First-principles data

We ran r2SCAN+rVV10 on a vertical MoS2/MoSe2 heterostructure of monolayers and found that its interlayer adhesion energy is 17.5 meV/Å^2, its interlayer distance is 3.48 Å and its interface dipole Δ is 0.0171 eV. We ran r2SCAN+rVV10 on MoO3 on PtSe2 (remark: unreliable, as it has next to no gap) and found that its interlayer adhesion energy is 10.9 meV/Å^2 and its interlayer distance is 3.00 Å.